Calculated properties

crystal & space group & system & theory & remark & result \\
\hline
Hg$_3$ZnSeSTe$_2$ & Amm2, #38 & - & WC & - & E$_f$ -0.2 eV/atom \\
Mg$_2$Zr$_3$In$_3$ & C222, #21 & - & MACE-MPA-0 (machine-learned potential) & - & highest Γ-point phonon frequency of the simulation cell 246.5 cm⁻¹ \\
Pt$_2$Au$_3$ & R$\bar{3}$m, #166 & -2% equibiaxial strain in (0001) & EAM (force field) & without LO-TO splitting & top zone-centre optical mode 149 cm⁻¹ \\
BaMgAl$_3$ & I$\bar{4}$m2, #119 & in the unit cell of BaMgGa$_3$ & PBEsol & - & mean density of states in a window of roughly ±0.2 eV centred on E$_F$ 0.364 states/eV per atom; Drude ħω_p (rms average over x, y and z) 4.024 eV; intraband plasma energy for polarisation parallel to the basal plane 4.324 eV; intraband plasma frequency ω$_p$ (E ∥ c) 3.345 eV; ρ$_{0λ}$ averaged over transport directions 20.06 10⁻¹⁶ Ω m²; resistivity–mean free path product in the basal plane 18.32 10⁻¹⁶ Ω m² \\
Co$_3$Ge$_2$ & R$\bar{3}$m, #166 & - & HSE06 & doubtful: it relaxed to a cell whose proportions differ from the given one's by over 8% & volume 14 Å3/atom \\
CoSn2I6 & C2/m & - & PBEsol+DMFT & - & computed band gap E$_g$ 0.0 eV \\
HfRhPdSn & F$\bar{4}$3m, #216 & - & SevenNet-0 (machine-learned potential) & without LO-TO splitting & top zone-centre optical mode 133 cm⁻¹ \\
Mn$_2$GeSe$_4$ & Cmmm, #65 & - & HSE06 & not the ground state & E$_f$ -0.6 eV/atom \\